DFT results

According to hybrid DFT (HSE06), the N_O-V_Mg complex in rock-salt magnesium oxide (remark: N_O–v_Mg(+3) can rearrange into a lower defect; N_O–v_Mg can rearrange into a lower defect) has a binding energy (positive if they attract) (N_O(+3) + v_Mg(0) → N_O–v_Mg(+3)) of 5.13 eV.
According to DFT (r2SCAN), a (0001) slab of Y5Si3C (space group No. 193) (half a layer of Y2C termination above Y3Si3) has a work function of 2.47 eV.
According to r2SCAN with HSE06 band edges, the As_Ge defect in Sr2Ge3O8 (space group No. 12) (site 2a at 0 0 0, in the growth that favours it most) has a formation energy with Fermi level at valence band top (charge +1) of -2.21 eV and a formation energy with Fermi level at valence band top (charge -1) of 6.45 eV.
At the r2SCAN with HSE06 band edges level, the Rb_i defect in DyRbO2 (space group No. 166) (remark: further charges may be stable) shows a unpaired electrons (charge +1) of 0.00 and a unpaired electrons (charge 0) of 1.
At the DFT (r2SCAN) level, a (100) slab of Y2P4O13 (space group No. 20) (half a layer of O termination above 2 O) shows a surface energy of 0.73 J/m2.
According to r2SCAN+U, a (100) slab of MnCuSbO6 (space group No. 102) (3 O termination above CuMnSb, pattern: 1 of 2 that end so) has a moment within spheres of topmost atoms (Mn) of 2.56 μB and a moment within spheres of topmost atoms (Cu) of 0.05 μB.
At the hybrid DFT (HSE06) level, interstitial Mo in Y6MoO12 (space group R-3) shows a transition level above valence band (+6/+5) of 1.74 eV, a transition level below conduction band (+6/+5) of 2.11 eV, a transition level above valence band (+3/+2) of 3.35 eV and a transition level below conduction band (+3/+2) of 0.50 eV.
At the hybrid DFT (HSE06) level, the C_O defect in calcium-ferrite-type Co2CaO4 (site 4c at 0.3 0.25 0.85) (remark: further charges may be stable) shows a transition level above valence band (0/-1) of 2.33 eV and a transition level below conduction band (0/-1) of 1.23 eV.
According to DFT (r2SCAN), a (001) slab of Rh2TaCa (space group No. 123) (half a layer of Ca termination above Rh) has an outer atoms move out from slab middle (Ca) of -0.29 Å.
At the r2SCAN on a learned potential's paths level, N vacancy diffusion in MAX-phase GaTi2N (path: the easiest) shows a migration barrier of 3.37 eV.
At the r2SCAN+rVV10 with HSE06 band edges level, the O_As defect in LaAs2 (lanthanum diarsenide) (space group No. 14) (site 4e at 0.46 0.15 0.67, in the growth that favours it most) shows a formation energy with Fermi level in mid gap of 1.63 eV.
At the r2SCAN+U level, a (20-1) slab of K2Co(HPO3)2·2H2O (space group No. 12) (K termination above O) shows a tensile surface stress averaged over directions of -0.1 N/m.
According to r2SCAN+rVV10 with HSE06 band edges, the C_Bi defect in BiMgBa2Sb (space group No. 36) has a zero phonon line (hole capture at charge -1) of 0.65 eV, a relaxation energy (hole capture at charge -1) of 0.47 eV, a mean phonon energy (hole capture at charge -1) of 16 meV, a lower bound on the Huang Rhys factor (hole capture at charge -1) of 30.1 and a classical barrier to nonradiative capture (hole capture at charge -1) of 0.02 eV.
According to DFT (r2SCAN), a self-trapped hole (STH) in wurtzite beryllium oxide (space group No. 186) has a trapping energy of 0.62 eV, a level above valence band of 2.96 eV and a distortion energy of 2.34 eV.
At the r2SCAN+rVV10 level, a (100) slab of TiBa2S4 (space group No. 62) (S (out of BaS) termination above Ba (out of BaS), Ba, 2 S, S, Ti, Ti, S, 2 S, Ba, BaS, BaS and Ba) shows a surface energy of 0.67 J/m2.
According to r2SCAN with HSE06 band edges, the V_Ge defect in BeGeN2 (space group No. 33) (remark: further charges may be stable) has a transition level above valence band (+1/-1) of 1.80 eV, a transition level below conduction band (+1/-1) of 3.23 eV, a transition level above valence band (-1/-2) of 2.54 eV, a transition level below conduction band (-1/-2) of 2.49 eV, a transition level above valence band (-3/-4) of 3.71 eV and a transition level below conduction band (-3/-4) of 1.32 eV.
At the r2SCAN with HSE06 band edges level, Al on Si's site in BaHfSi3O9 (space group P-6c2) (remark: further charges may be stable) shows a zero phonon line (electron capture at charge 0) of 4.73 eV, a relaxation energy (electron capture at charge 0) of 1.52 eV, a mean phonon energy (electron capture at charge 0) of 60 meV, a lower bound on the Huang Rhys factor (electron capture at charge 0) of 25.4, a classical barrier to nonradiative capture (electron capture at charge 0) of 1.69 eV and an emission peak if radiative (electron capture at charge 0) of 3.21 eV.
At the DFT (r2SCAN) level, the (0001) surface of NiAs-type CrSb (space group P63/mmc) (ending in half a plane of Sb over Cr) shows a work function of 4.72 eV.
At the DFT (r2SCAN) level, the (110) surface of MgSc2O4 (space group Fd-3m) (ending in half a plane of O over half a plane of Sc, half a plane of O and MgScO2) shows a surface energy of 1.84 J/m2.
According to hybrid DFT (HSE06), a random substitutional alloy of TixZr1−xS2 (x = 0.256) (space group No. 164) has a least direct gap at the points calculated of 2.35 eV and a calculated gap bowing of 0.35 eV.
According to r2SCAN+rVV10 with HSE06 band edges, the V_Cu defect in C11H10Cu2I2N2S (space group No. 2) (site 2i at 0.43 0.41 0.08) has a unpaired electrons (charge 0) of 1 and a unpaired electrons (charge -1) of 0.00.
At the DFT (r2SCAN) level, Lu2SiO5 (space group P21/c) shows an energy above hull of 19 meV/atom, a cohesive energy of 7.04 eV/atom and a density of 7.83 g/cm³. In the lab, Lu2SiO5 (C2/c) shows a density of 7.4 g/cm³ (Ce-activated scintillator).
At the DFT (r2SCAN) level, a (111) slab of PdMg6 (space group No. 63) (Mg termination above Mg and Mg) shows a surface energy of 0.87 J/m2.
According to DFT (r2SCAN), a (101) slab of Mn2SrAs2 (space group No. 139) (As termination above Mn) has an outer atoms move out from slab middle (As) of -0.03 Å.
According to r2SCAN+rVV10 with HSE06 band edges, the V_Al defect in Al2InAs3 (space group No. 9) (site 4a at 0.0 0.25 0.5) (remark: further charges may be stable) has an emission width at 300 K (electron capture at charge -2) of 0.20 eV.
According to r2SCAN with HSE06 band edges, the F_S defect in ScAgS2 (space group No. 164) (in the growth that favours it most) has a formation energy with Fermi level at valence band top (charge +1) of 0.12 eV and a formation energy with Fermi level at valence band top (charge -1) of 3.62 eV.
According to DFT (r2SCAN), a (110) slab of normal spinel magnesium orthotitanate (space group No. 227) (half a layer of MgO2 termination above MgTiO2) has an outer atoms move out from slab middle (Mg) of -0.23 Å.
According to DFT (r2SCAN), a (0001) slab of V2ZrBaO8 (space group No. 164) (half a layer of Ba termination above O) has an empty surface states below conduction bottom of 0.13 eV and a tensile surface stress averaged over directions of 0.0 N/m.
At the r2SCAN with HSE06 band edges level, the Ru_Ti defect in rhombohedral BTO shows a unpaired electrons (charge +4) of 0.00, a unpaired electrons (charge +3) of 1, a unpaired electrons (charge +2) of 2, a unpaired electrons (charge +1) of 3, a unpaired electrons (charge 0) of 2 and a unpaired electrons (charge -1) of 1.
At the r2SCAN+rVV10 level, the (100) surface of Hg3CdSe4 (space group Pmn21) (ending in HgCdSe2 over Hg2Se2 and, on the other side, ending in Hg2Se2 over HgCdSe2) shows a mean surface energy of 0.31 J/m² and a mean tensile surface stress averaged over directions of 0.2 N/m.
At the DFT (r2SCAN) level, a (100) slab of InScO3 (space group No. 62) (2 O termination above O, from the bulk band edges) shows an ionization energy of 6.10 eV.
At the DFT (r2SCAN) level, a (001) slab of VNb2C2 (space group No. 12) (V termination above NbC) shows a tensile surface stress averaged over directions of 1.0 N/m.